DFT results

The boron-phosphorus pair (B_Si–P_Si) in HfSiO4 (hafnium silicate) in I41/amd, No. 141 (charge -1, spin 1/2, about C1 symmetry, nucleus: Si with 4 O at 1.62 to 1.63 Å, 5.49 Å from the atom with the most spin) was studied in DD-PBE0 on HSE06 geometries (remark: this charge is never the stable one; the isotropic part lacks core polarization), where its ²⁹Si isotropic hyperfine coupling constant equals -1.65 MHz and its axial spin-dipolar term b of the ²⁹Si A-tensor (A∥ = a_iso + 2b) equals -0.21 MHz.